| Formula | System | Theory | Remark | Result |
|---|---|---|---|---|
| clean (110) surface of tungsten | surface W atom (bonded to H and 10 W, and to C of the adsorbate; level with the adsorbate-free surface's top heavy atom) beside intact adsorbed MeCHO, adsorbed at a surface density of 0.88 × 10¹⁴ per cm² | r2SCAN ΔSCF on r2SCAN+rVV10 geometries | its lab check passed, but had no case like this | W 4f7/2 XPS peak position on a Fermi-referenced binding-energy scale calibrated with one measured line 31.26 eV; ΔE_B(W 4f7/2) relative to the substrate line -0.13 eV; W 4f7/2 CLS in the initial-state approximation, relative to the substrate peak 0.01 eV; final-state contribution to the W 4f7/2 core-level shift relative to the substrate peak -0.14 eV |
| orthorhombic Hf0.5Zr0.5O2 between W(001) electrodes | W atom (bonded to 9 W at 2.58 to 3.44 Å and 1 Zr at 3.10 Å; in the electrode's outer plane that the polarization points away from) in a stack | LAK ΔSCF on r2SCAN geometries | atoms' shifts narrowly missed their lab check; one small model of the interface | Fermi-level-referenced W 4f7/2 binding energy (calibrated with one measured line) 30.73 eV; W 4f core-level shift relative to the mean binding energy inside the electrode -0.28 eV |
| W(110)/a-SiO2/W(110) stack with 1.8 extra O atoms per nm² | W atom (bonded to 1 Si at 2.36 Å and 10 W at 2.66 to 3.26 Å; in the electrode's outer plane) in a stack | PBEsol ΔSCF on r2SCAN geometries | atoms' shifts narrowly missed their lab check; one small model of the interface; the stack has a lower, rebuilt form | Fermi-level-referenced W 4f7/2 binding energy (calibrated with one measured line) 30.69 eV; W 4f core-level shift relative to the mean binding energy inside the electrode -0.46 eV; initial-state W 4f CLS (vs. electrode interior average) -0.44 eV; final-state contribution to the W 4f core-level shift relative to the mean line inside the electrode -0.02 eV |
| W(110)/a-HfO2/W(110) stack with 6.2 extra O atoms per nm² | W atom (bonded to 3 O at 2.15 to 2.49 Å and 8 W at 2.64 to 3.39 Å; 0.3 Å outside the electrode's outer plane) in a stack | r2SCAN ΔSCF | atoms' shifts narrowly missed their lab check; one small model of the interface; the stack has a lower, rebuilt form | Fermi-level-referenced W 4f7/2 binding energy (calibrated with one measured line) 31.75 eV; W 4f core-level shift relative to the mean binding energy inside the electrode 0.67 eV |
| clean (111) surface of rhodium | W atom (bonded to 6 F, and to Rh of the surface) of intact adsorbed WF6, adsorbed at a surface density of 1.01 × 10¹⁴ per cm² | PBEsol ΔSCF on r2SCAN+rVV10 geometries | its lab check passed, but had no case like this; its calibration, in a metal, may not carry over; less sure for a transition metal in a compound | W 4f7/2 XPS peak position on a Fermi-referenced binding-energy scale calibrated with one measured line 34.07 eV |